Calculated properties

Q: What does RPBE//r²SCAN+rVV10 give for β-Si3N4(10-10) after adsorption of 9.1 hydrogen atoms per nm² on the clean surface (1.32 nm² supercell) (remark: a rebuilt layer, which a real surface needn't reach)?
A: The vacuum potential energy step change from the unmodified surface, relative to the deep-slab potential is -1.28 eV.

Task: estimate the r²SCAN+rVV10 result for a rearranged form of fluorinated α-Al2O3(1-102), with terminal F and bridging F, after replacing 1.6 O per nm² by 2 F each (1.22 nm² supercell) (remark: a rebuilt layer, which a real surface needn't reach).
Answer: vacuum potential energy step change from the unmodified surface, relative to the deep-slab potential 1.06 eV

Q: What does HSE06//r²SCAN+rVV10 give for initially bare α-MoO3(010), after replacing 7.0 O per nm² by S (1.29 nm² cell) (remark: the slab may be too thin)?
A: The vacuum potential energy step change from the unmodified surface, relative to the deep-slab potential is -1.09 eV.

Task: estimate the r²SCAN+rVV10 result for initially unpassivated, dimerized silicon (100) in the buckled p(2×2) structure, after adsorbing 0.8 sulfur atoms per nm² (1.18 nm² supercell) (remark: this method missed its lab check on level shifts).
Answer: vacuum potential energy step change from the unmodified surface, relative to the deep-slab potential 0.05 eV

Q: What does RPBE//r²SCAN+rVV10 give for single-layer MoS2 with 1.4 adsorbed H atoms per nm² (1.40 nm² supercell)?
A: The vacuum potential energy step change from the unmodified surface, relative to the deep-slab potential is -0.23 eV.

Task: estimate the RPBE//r²SCAN+rVV10 result for the dimer-reconstructed Ge(100)-(2×1) surface, each dimer atom capped by one H, after uptake of 2.3 HCl nm⁻² (1.28 nm² supercell) (remark: a rebuilt layer, which a real surface needn't reach; r2SCAN+rVV10 missed its lab check on level shifts).
Answer: vacuum potential energy step change from the unmodified surface, relative to the deep-slab potential 0.59 eV

Q: What does rev-vdW-DF2//r²SCAN+rVV10 give for the 4H-SiC(000-1) surface with every top-layer C capped by one H, after 1.0 H per nm² are exchanged for F (0.98 nm² supercell) (remark: on the hexagonally stacked one of this polytype's two terraces; r2SCAN+rVV10 missed its lab check on level shifts)?
A: The vacuum potential energy step change from the unmodified surface, relative to the deep-slab potential is 0.40 eV.

Task: estimate the RPBE//r²SCAN+rVV10 result for SiO2(0001) α-quartz surface bearing 9.7 F atoms per square nanometre, after each of 0.7 O atoms per square nanometre was swapped for 2 F atoms (1.44 nm² supercell).
Answer: vacuum potential energy step change from the unmodified surface, relative to the deep-slab potential 0.01 eV

Q: What does RPBE//r²SCAN+rVV10 give for Cl/GaN(10-10) with 4.1 Cl atoms nm⁻² adsorbed on the originally clean surface (0.99 nm² supercell)?
A: The vacuum potential energy step change from the unmodified surface, relative to the deep-slab potential is 0.94 eV.

Task: estimate the r²SCAN+rVV10 result for hydroxylated rutile-phase SnO2(110) with 4.7 and 4.7 nm⁻² of terminal and bridging OH respectively, after substituting Br for 9.3 nm⁻² of OH (1.29 nm² supercell) (remark: sensitive to the slab's thickness).
Answer: vacuum potential energy step change from the unmodified surface, relative to the deep-slab potential 0.35 eV

Q: What does rev-vdW-DF2//r²SCAN+rVV10 give for initially bare monoclinic WO3(001), after replacing 5.5 O per nm² by 2 Br each (1.08 nm² cell) (remark: a rebuilt layer, which a real surface needn't reach)?
A: The vacuum potential energy step change from the unmodified surface, relative to the deep-slab potential is -0.18 eV.

Q: What does r²SCAN+rVV10 give for fluorinated rutile TiO2(110) in a reconstructed form, with terminal F and bridging F, after 3.5 O nm⁻² were each exchanged for 2 F (1.15 nm² supercell) (remark: a rebuilt layer, which a real surface needn't reach; sensitive to the slab's thickness)?
A: The vacuum potential energy step change from the unmodified surface, relative to the deep-slab potential is -0.11 eV.

Q: What does rev-vdW-DF2//r²SCAN+rVV10 give for rearranged bare monoclinic ZrO2(001) after adsorption of 2.8 HCl/nm² (1.07 nm² supercell) (remark: a rebuilt layer, which a real surface needn't reach)?
A: The vacuum potential energy step change from the unmodified surface, relative to the deep-slab potential is 0.00 eV.

Q: What does HSE06//r²SCAN+rVV10 give for the previously adsorbate-free (110) face of rutile-structure GeO2 in which 2 chlorine atoms take the place of each of 3.7 oxygen atoms per nm² (1.07 nm² supercell) (remark: sensitive to the slab's thickness)?
A: The vacuum potential energy step change from the unmodified surface, relative to the deep-slab potential is -0.02 eV.

Task: estimate the RPBE//r²SCAN+rVV10 result for clean Si0.5Ge0.5(100)-p(2×2) with asymmetric dimers after uptake of 13.1 H/nm² (1.23 nm² supercell) (remark: a rebuilt layer, which a real surface needn't reach; one random arrangement of the alloy; r2SCAN+rVV10 missed its lab check on level shifts).
Answer: vacuum potential energy step change from the unmodified surface, relative to the deep-slab potential -0.18 eV